Calculated properties

formula, space group, system, method, remark, result, observed
Ti2MoGa2, C2/m, -, HSE06 hybrid DFT, doubtful: it relaxed to a cell whose proportions differ from the given one's by over 8%, DOS near E_F (about ±0.2 eV) 0.304 states/eV per atom; Voigt–Reuss–Hill shear modulus 69.86 GPa; polycrystalline Young's modulus (Hill) 180.7 GPa; polycrystalline Poisson's ratio ν (Hill average) 0.293; polycrystalline longitudinal elastic wave velocity v_l 5.825 km s⁻¹; polycrystalline shear wave velocity 3.151 km s⁻¹, -
TiZrS3Se, Cm, -, r2SCAN+D3(BJ)-ATM, -, volume per atom 21.8 Å³/atom, -
CdPbF6, R-3, "+3% biaxial strain in (0001), no Poisson relaxation", DFT-LDA, without LO-TO splitting, highest Γ-point phonon frequency 507 cm-1, -
CdZnIn4O8, R3m, "+1.6% biaxial strain in (0001), no Poisson relaxation", DFT (PBEsol), doubtful: two programs disagree under PBEsol, strain energy 7.110 meV atom⁻¹, -
In4NAs2Bi, P3m1, -, PET-MAD-S 1.6 (machine-learned potential), -, volume per atom 26.9 Å³/atom, -
SrAuCuSi2, I-4m2, -, MS0, -, ΔE_f -0.37 eV/atom, -
Sc3GeSe2, Immm, -1.5% uniaxial strain along [100], HSE06 hybrid DFT, without LO-TO splitting, highest Γ-point phonon frequency 269 cm-1, -
AlAsSnSe, P3m1, -, optB88-vdW, -, volume per atom 28.1 Å³/atom, -
HfZrP2S2, Imm2, -, DFT (PBEsol), -, volume per atom 17.2 Å³/atom, -
Ti2RhAl8, P4/mmm, -, SCAN, -, DOS near E_F (about ±0.4 eV) 0.428 states/eV per atom, -
K2MnCl4Br2, I4/mmm, "+2.4% biaxial strain in (001), no Poisson relaxation", EV93, -, net magnetization 0.33 μB/atom, -
LaTiNiAs2, I-4m2, on the lattice of SrTiNiAs2, optB86b-vdW, -, DOS near E_F (about ±0.2 eV) 1.024 states/eV per atom, -
Rb2WO2F4, C2/m, -, r2SCAN0+SOC, -, volume per atom 16.5 Å³/atom, -
GaAlB2Sb4, Pmm2, -, HSE06 hybrid DFT, -, ΔE_f 0.20 eV/atom, -
Au4H4SeS3, Cm, -0.8% biaxial strain in the (100) plane, ωB97X, -, calculated minimum direct band gap 6.472 eV, -
cesium hexafluorohafnate, P-3m1, -, GLLB-SC, -, calculated band gap 12.30 eV, -
Cu2ZnI4, P-42m, -, PET-OMat-S (machine-learned potential), -, elastic constant C44 17.83 GPa; polycrystalline Poisson's ratio ν (Hill average) 0.278; polycrystalline longitudinal elastic wave velocity v_l 2.758 km s⁻¹; polycrystalline shear wave velocity 1.530 km s⁻¹; Debye temperature from elastic constants 159.9 K, -
magnesium metastannate, R32, -, evGW@r2SCAN, -, calculated band gap 5.11 eV, "MgSnO3 (phase not stated): optical gap = 3.38 eV (film, direct allowed, spray-deposited from 1:1 Mg:Sn solution, annealed at 500 C, Tauc plot)"
Re2CoZn, P4mm, on the lattice of Mn2CoZn, PBEsol+SOC, -, DOS near E_F (about ±0.2 eV) 0.918 states/eV per atom, -
Hf2ZrSnSe8, P3m1, -, HSE06+D3(BJ), -, calculated minimum direct band gap 1.582 eV, -
K2SnH6, Fm-3m, -, DFT (PBEsol), -, electron effective mass 0.38 m_e, -
Zr2TaIr, Cmmm, -, LDA (VWN), -, DOS near E_F (about ±0.4 eV) 0.925 states/eV per atom, -
Mn2PtB2, Cmmm, -, HSE06 hybrid DFT, without LO-TO splitting, highest Γ-point phonon frequency 908 cm-1, -
lead(II) selenide, I4/mmm, at 2 gigapascals, optB88-vdW, -, calculated band gap 0.37 eV, "PbSe (cubic, Fm-3m) at ambient pressure: band gap = 0.28 eV (298 K)"
rock-salt cadmium sulphide, Fm-3m, biaxially strained by +0.5% in the (110) plane, DFT-LDA, -, strain energy 0.385 meV atom⁻¹; mean in-plane stress σ_∥ (positive = tensile) 0.660 GPa, -
Ba2As2O7, Imma, -, SevenNet-l3i5 (machine-learned potential), -, Voigt–Reuss–Hill shear modulus 68.59 GPa; polycrystalline Young's modulus (Hill) 173.6 GPa; highest zone-center phonon frequency of the computed cell 734.6 cm-1; polycrystalline Poisson's ratio ν (Hill average) 0.265; polycrystalline longitudinal elastic wave velocity v_l 6.022 km s⁻¹; polycrystalline shear wave velocity 3.403 km s⁻¹, -
BaP2B2O7, R-3m, -, DFT (PBEsol), -, incompressibility 106 GPa, -
RbScCdF6, P312, -, r2SCAN meta-GGA, -, ΔE_f -3.39 eV/atom, -
KTl2TaO4, Cm, "-1.5% biaxial strain in (001), no Poisson relaxation", r2SCAN meta-GGA, -, strain energy 1.988 meV atom⁻¹; mean in-plane stress σ_∥ (positive = tensile) -1.038 GPa, -
In2BiSbS2, Cm, under uniaxial strain of -2% in the [010] direction, DD-r2SCANH, -, calculated minimum direct band gap 1.662 eV, -
Cu2ZnHfSe4, I-4, -, HSE06 hybrid DFT, -, calculated band gap 2.10 eV, -
BaCaZnBi2, Cmc2_1, -, r2SCAN meta-GGA, -, minimum optical phonon frequency ω_min at the Γ point (imaginary modes negative) 42.53 cm-1; average lattice thermal conductivity at 300 K 1.465 W m⁻¹ K⁻¹; lattice thermal conductivity (κ_xx + κ_yy + κ_zz)/3 at 300 K with one isotope per element 1.474 W m⁻¹ K⁻¹, -